| crystal | symmetry | system | functional | remark | result |
|---|---|---|---|---|---|
| gas-phase ion-pair formation e⁻ + Nb(OEt) → Nb⁺ + OEt⁻ + e⁻ | - | - | r2SCAN-D4//ωB97X-D3(BJ) | not checked against measurements; an atom's spin-orbit lowering may be too small | thermochemical reaction threshold ΔE(0 K) 9.63 eV |
| (0001) surface of β-Si3N4 with 6.0 OH and 6.0 NH groups per square nanometre | - | reaction N-H* + RuCp2 → N-Ru(C5H5)* + CpH (RuCp2 = bis(cyclopentadienyl)ruthenium), A = 1.50 nm², P = 10 Pa | transition-state theory on optB88-vdW//r2SCAN+rVV10 | r2SCAN+rVV10 missed its lab check on sticking probabilities; a higher saddle may lie on the way; a lower path may exist; a structure isn't fully relaxed; the slab has a lower form; with estimated vibrations | base-10 logarithm of the unimolecular rate constant from the adsorbed state in s⁻¹ at 250 °C -12.2 |
| amorphous phase of In-Ga-Zn-O with 1:2:1 cation stoichiometry | - | O atom (bonded to 2 In and 1 Ga; to 1 In, 1 Ga and 1 Zn without the defect; 2.47 Å from the defect) at interstitial H (charge -1; as a hydroxyl; nearest metals In at 2.6 Å, Ga at 2.6 Å, In at 2.6 Å, Ga at 2.9 Å and Ga at 3.3 Å) | r²SCAN | not checked against measurements; a learned potential made the glass; metals trap two of the electrons, and in HSE06 such forms are almost never as stable as charge +1; includes a lasting rearrangement of the glass; without the cell's charged background, about 0.2 eV higher per unit of positive charge; with the core hole its sign may differ | O 1s binding energy shift without final-state effects, relative to the O average in the defect-free film -0.72 eV; initial-state O 1s core-level binding energy shift relative to the same atom in the defect-free structure -0.71 eV |
| the reaction Al(N(CH3)2)F2* → Al(N(CH3)2)F* + F* on Al-terminated Al3Ti(110) | - | - | optB88-vdW//rev-vdW-DF2 | the same calculation in rev-vdW-DF2 missed its lab check | forward barrier Ea,fwd, referenced to the adsorbed reactant 0.64 eV; energy of the activated complex relative to the reactant in the gas phase -1.88 eV |
| ZrN | Fm-3m | unsupported (110) film with a thickness of 0.65 nm, made, thickness 4 ML, temperature 300 K, current direction [1-10] | PBEsol + non-self-consistent spin-orbit coupling on rescaled r2SCAN geometries | not checked against measurements; functionals differ widely on its moments | ballistic conductance per unit width at E − EF = -0.2 eV 6.51 G₀/nm; ballistic conductance per unit width at E − EF = -0.1 eV 6.40 G₀/nm; ballistic conductance per unit width at E − EF = +0.1 eV 7.20 G₀/nm; ballistic conductance per unit width at E − EF = +0.2 eV 9.01 G₀/nm |
| isolated Ni adatom at the A-type step (square microfacet) of Ru(0001) | - | - | GGA-PBEsol | the same calculation in r2SCAN+rVV10 missed its lab check on metal adatoms | step-foot adsorption energy, E_ads = E(slab+atom) − E(slab) − E(atom) -5.661 eV |
| gas-phase ion-pair formation e⁻ + ZrCl2(OMe)2 → ZrCl2(OMe)⁺ + OCH3⁻ + e⁻ | - | - | r2SCAN-D4//ωB97X-D3(BJ) | not checked against measurements | thermochemical reaction threshold ΔE(0 K) 10.43 eV |
| interstitial H near the interface of pseudomorphic Si0.5Ge0.5 on Si(001) | - | 8.1 Å from interface 1 on the Si0.5Ge0.5 side, q = +1: bonded to 1 Ge and 1 Si, q = -1: bonded to 1 Si | HSE | one site in one model; a metastable level; this method missed its lab check | thermodynamic charge transition level ε(+1/0) referenced to the Si0.5Ge0.5 valence band maximum 0.56 eV; conduction band minimum of Si0.5Ge0.5 minus the (+1/0) charge transition level 0.18 eV; E(+1/0) − EV, with EV of Si 1.07 eV; trap level depth Ec − Et for the +1/0 transition, relative to Ec of silicon 0.06 eV |
| SiH3(ads) on (CH3)3CN-precovered Mo(110) with a (CH3)3CN areal density of 2.9 × 10^14 cm⁻² | - | cell cross-section 1.75 nm^2 | RPBE//rev-vdW-DF2 | the same calculation in rev-vdW-DF2 missed its lab check on clean surfaces; an adsorbed state may be short-lived | formation energy referenced to gas-phase SiH4 and H2 -1.06 eV |
| AlN in the NaCl (B1) structure containing 8.33% zinc and 4.17% tantalum on the metal sites | - | cell and ions relaxed to zero stress, single Al42Zn4Ta2N48 SQS cell | HSE06 on r2SCAN+rVV10 geometries | this method missed its lab check | calculated E_gap (counting any defect levels) 2.74 eV |
| LuPtSi | Pnma | r2SCAN structure, axes b < a < c | GGA-PBEsol | - | (ρ₀λ)_a, constant mean free path 22.0 ×10⁻¹⁶ Ω m²; b-axis ρ₀λ figure of merit in the constant-mean-free-path approximation 10.6 ×10⁻¹⁶ Ω m²; ρ₀λ product along c (constant mean free path approximation) 23.6 ×10⁻¹⁶ Ω m²; ρ·λ (constant-MFP model, with ρ taken as 3/Tr σ) 16.5 ×10⁻¹⁶ Ω m² |
| tetragonal BaTiO3 | - | Hf dopant on a Ba site | DD-RSH-CAM | the perfect host is probably unstable at 0 K; spin-orbit coupling matters here, and is left out; less sure for a partly filled d or f shell | (+/2+) charge transition level above the VBM 3.63 eV; (+/2+) charge transition level below the CBM 0.73 eV |
| isolated Co adatom on Nb(110) | - | - | r2SCAN+rVV10 | functionals disagree on its spin | adatom–Nb bond length (shortest) at the most stable site 2.47 angstrom; height above the topmost atom of the clean surface at the most stable adsorption site 1.75 angstrom; atoms-in-molecules (AIM) charge at the lowest-energy site -0.52 e; adatom local spin magnetic moment, magnitude, by Hirshfeld analysis at the energetically most favorable site 1.79 μB |
| clean (100) facet of the cubic polymorph of TaN (distorted structure) | - | Cl atom (bonded to Ta of the surface; Cl-surface Ta 2.35 Å) of reacted Cl2 (split into 2 × Cl (on Ta)), coverage 0.65 × 10¹⁴ cm⁻² | r2SCAN+rVV10 | the thin slab distorts; the surface is metastable, as it has a lower form; other products may be lower | vertical distance above the highest heavy atom of the adsorbate-free surface 2.1 angstrom |
| O vacancy occupied by a single H atom in amorphous In-Ga-Zn-O (In:Ga:Zn = 3:2:1) | - | site average | HSE06 + transition-state theory with r2SCAN prefactors | a learned potential made the glass; not checked against measurements; in r2SCAN it would probably ionise first at some sites | log10(k/s⁻¹) for the lowest-barrier M–H → hydroxyl conversion at 100 °C, q = +1 -3.0; log10(k/s⁻¹) for the lowest-barrier M–H → hydroxyl conversion at 250 °C, q = +1 1.6; log10(k/s⁻¹) for the lowest-barrier M–H → hydroxyl conversion at 400 °C, q = +1 4.2 |
| bare TiSi2 (C54) (001) | - | reaction Ru(tmm)(CO)3 → Ru(tmm)(CO)2* + CO* (Ru(tmm)(CO)3 = tricarbonyl(trimethylenemethane)ruthenium) at a full inhibitor layer of acetic acid (bound by AcOH → C2H3O2* + H*; 3.2 per nm²), less one molecule per cell,, A = 1.57 nm², P = 10 Pa | transition-state theory on r2SCAN+rVV10 | not checked against measurements; a spectator ligand has slipped on or left its metal; from a constrained structure, not a true saddle; the product can fall back, so it assumes a further step that takes 1 s; the slab has a lower form; with estimated vibrations | log10(r_net / s⁻¹) per site at 150 °C, competing reactions neglected -10.9; log10(r_net / s⁻¹) per site at 250 °C, competing reactions neglected -11.7; log10(r_net / s⁻¹) per site at 350 °C, competing reactions neglected -12.3 |